Task: estimate the LDA result for Mo1 Re1 S4 (space group P-6m2, #187).
Answer: density of states within about 0.2 eV of the Fermi energy 0.610 states/eV per atom

Task: estimate the PBEsol result for Fe2 Mn1 Ni1 (space group P3m1, #156) (remark: doubtful).
Answer: net magnetization 0.51 μB per atom

Task: estimate the PBEsol result for Ge1 P8 Si5 (space group Cc, #9) (remark: doubtful: it includes the strain energy of another functional's geometry).
Answer: heat of formation 0.01 eV atom⁻¹

Task: estimate the rev-vdW-DF2 result for ZrSeTe (space group P-6m2) (remark: doubtful).
Answer: density of states within about 0.2 eV of the Fermi energy 0.419 states/eV per atom

Task: estimate the r2SCAN result for CsCl-type RhMg (remark: doubtful: it includes the strain energy of another functional's geometry).
Answer: heat of formation -0.49 eV atom⁻¹

Task: estimate the PBEsol result for W2Mo2Ge3Si5 (space group Pm) (+3% uniaxial strain along [010]) (remark: doubtful: the average over energy may be far from the value at the Fermi level itself, and can even change the other way).
Answer: density of states within about 0.4 eV of the Fermi energy 0.166 states/eV per atom

Task: estimate the HSE06@PBE result for Ni2In-type Rb2S.
Answer: calculated Eg^dir 3.165 eV

Q: What does r2SCAN give for Hf1 Mo3 N4 (space group P-3m1, #164) (-4.5% biaxial strain in the (0001) plane)?
A: The density of states within about 0.2 eV of the Fermi energy is 0.329 states/eV per atom, the energy relative to the unstrained structure is 88.12 meV/atom and the mean biaxial stress (tension positive) is -33.06 GPa.

Experimentally, Fe3 O4 (magnetite, Fd-3m) has a bulk modulus of 181.85 GPa (ultrasonic).
Task: estimate the r2SCAN result for Fe3 O4 (space group F-43m, #216).
Answer: bulk elastic modulus 199 GPa

Task: estimate the PBEsol result for Cd2SSe (space group R3m) (-2% biaxial strain in the (0001) plane).
Answer: out-of-plane strain ε⊥ for the (0001) orientation 1.819 %

Q: What does MACE-MPA-0 (machine-learned potential) give for Al2 As5 In5 P2 (space group R3m, #160) (-1% uniaxial strain along [0001])?
A: The cell volume per atom is 26.7 Å^3/atom.

Q: What does rev-vdW-DF2 give for Ba1 O2 S1 V1 (space group Pmm2, #25) (+0.75% uniaxial strain along [010])?
A: The net magnetization is 0.16 μB per atom.

Task: estimate the PBEsol result for Ge5 Sn2 Te7 (space group C2/m, #12).
Answer: mean distance between the tellurium site and the 6 closest atoms 3.005 Å

Q: What does PBE+D3(BJ) give for Sb3B5N8 (space group P3m1)?
A: The heat of formation is 0.17 eV atom⁻¹.

Task: estimate the SevenNet-0 (machine-learned potential) result for In1 O3 Sc1 (space group P3m1, #156).
Answer: cell volume per atom 12.3 Å^3/atom

Experiment gives As2 Fe1 Li1 O7 (C2) an ordered moment of 4.28 μB (for Fe, incommensurate spiral structure, neutron powder diffraction).
Q: What does PBEsol give for As2 Fe1 Li1 O7 (space group C2, #5)?
A: The largest on-site spin moment is 3.998 μ_B.

Experimentally, Au1 In2 (Fm-3m) has a band gap of 0 eV (a metal, no gap).
Q: What does PW91 give for Au1 In2 (space group R3m, #160)?
A: The calculated E_gap is 0.00 eV.

Task: estimate the PBE result for zinc-blende SiGe (+2.4% biaxial strain in the (110) plane).
Answer: energy relative to the unstrained structure 13.31 meV/atom and mean biaxial stress (tension positive) 3.884 GPa

Q: What does PBE give for SnP3 (space group R-3m) (+4.5% uniaxial strain along [0001])?
A: The density of states within about 0.2 eV of the Fermi energy is 0.229 states/eV per atom, the energy relative to the unstrained structure is 4.072 meV/atom and the axial stress under uniaxial loading (tensile positive) is 1.199 GPa.

Task: estimate the PBE result for InSc2AlO6 (space group R3) (+0.5% biaxial strain in the (0001) plane).
Answer: CBM effective mass 0.49 mₑ

Q: What does GFN1-xTB (tight binding) give for Mo1 S8 W1 Zr2 (space group P3m1, #156) (+1.5% uniaxial strain along [1-100], other dimensions held) (remark: doubtful: it relaxed to a cell whose proportions differ from the given one's by over 8%)?
A: The energy relative to the unstrained structure is 1.821 meV/atom and the axial stress under uniaxial loading (tensile positive) is 1.976 GPa.

Q: What does PBE0 give for Al1 As2 In2 Sb1 (space group I-4m2, #119) (-2% biaxial strain in the (001) plane)?
A: The calculated Eg^dir is 1.031 eV.

Task: estimate the r2SCAN result for N4 Nb1 Ta1 Zr2 (space group Pmm2, #25) (+2% biaxial strain in the (001) plane).
Answer: lattice parameter a 3.126 Å, cell parameter along the b axis 5.643 Å, c-axis lattice parameter 5.271 Å, volumetric mass density 9.149 g/cm3, mean nearest-neighbour distance 2.237 Å and shortest N–neighbor distance in the first coordination shell 2.205 Å

In the lab, ScN (Fm-3m) shows a band gap of 0.9 eV.
Q: What does r2SCAN+rVV10 give for rock-salt ScN (space group Fm-3m)?
A: The calculated E_gap is 0.26 eV.